Computed values

amorphous silicon boron aluminum oxynitride (Si0.57B0.36Al0.07O1.233N0.368); r2SCAN with HSE06's shift (remark: a learned potential made the glass); calculated E_g (Tauc) 5.86 eV; refractive index n at λ = 633 nm 1.607
amorphous Ti0.62Zr0.24Al0.07Si0.07Ox; r2SCAN with HSE06's shift (remark: a learned potential made the glass); calculated E_g (Tauc) 4.18 eV; refractive index n at λ = 633 nm 2.242
amorphous hafnium aluminum yttrium oxynitride (Hf0.82Al0.13Y0.05O1.389N0.347); r2SCAN with HSE06's shift (remark: a learned potential made the glass); calculated E_g (Tauc) 4.04 eV; refractive index n at λ = 633 nm 2.196
amorphous Si70B30 oxynitride with 52% N; r2SCAN with HSE06's shift (remark: a learned potential made the glass); calculated E_g (Tauc) 4.76 eV; refractive index n at λ = 633 nm 1.733
amorphous Te0.63Sb0.37; r2SCAN with HSE06's shift (remark: a learned potential made the glass; this method failed a lab check: Tauc gap, between like materials); calculated E_g (Tauc) 0.703 eV
amorphous Te0.67Ga0.19Ge0.14; r2SCAN with HSE06's shift (remark: a learned potential made the glass; this method failed a lab check: Tauc gap, between like materials); calculated E_g (Tauc) 0.667 eV
amorphous Si58Al33Sr9 oxynitride with 27% N; r2SCAN with HSE06's shift (remark: a learned potential made the glass); calculated E_g (Tauc) 5.43 eV; refractive index n at λ = 633 nm 1.707
amorphous Ba0.4Hf0.3Zr0.3Ox; r2SCAN with HSE06's shift (remark: a learned potential made the glass); calculated E_g (Tauc) 5.26 eV; refractive index n at λ = 633 nm 1.955
amorphous Ta0.73Al0.21Ti0.06Ox; r2SCAN with HSE06's shift (remark: a learned potential made the glass); calculated E_g (Tauc) 4.73 eV; refractive index n at λ = 633 nm 2.004
amorphous Si0.5P0.26B0.24Ox; r2SCAN with HSE06's shift (remark: a learned potential made the glass); calculated E_g (Tauc) 7.80 eV; refractive index n at λ = 633 nm 1.476
amorphous B0.6Si0.4Ox; r2SCAN with HSE06's shift (remark: a learned potential made the glass); calculated E_g (Tauc) 7.91 eV; refractive index n at λ = 633 nm 1.461
amorphous Ge25Sb11Ag9Te55; r2SCAN with HSE06's shift (remark: a learned potential made the glass; this method failed a lab check: Tauc gap, between like materials); calculated E_g (Tauc) 0.481 eV
amorphous Hf0.51Zr0.28Al0.11Si0.1Ox; r2SCAN with HSE06's shift (remark: a learned potential made the glass); calculated E_g (Tauc) 5.37 eV; refractive index n at λ = 633 nm 2.021
amorphous Hf0.4Ta0.35Ba0.25Ox; r2SCAN with HSE06's shift (remark: a learned potential made the glass); calculated E_g (Tauc) 5.19 eV; refractive index n at λ = 633 nm 1.991
amorphous Hf0.57La0.23W0.2Ox; r2SCAN with HSE06's shift (remark: a learned potential made the glass); calculated E_g (Tauc) 4.24 eV; refractive index n at λ = 633 nm 2.041
amorphous Te0.62Sb0.22Si0.16; r2SCAN with HSE06's shift (remark: a learned potential made the glass; this method failed a lab check: Tauc gap, between like materials); calculated E_g (Tauc) 0.932 eV